First-principles data

Calculations on La$_2$Pd$_5$PtSi (Cm, monoclinic) with DFT (r2SCAN) yield a mean distance from the La site to its 15 nearest neighbours of 3.229 Å.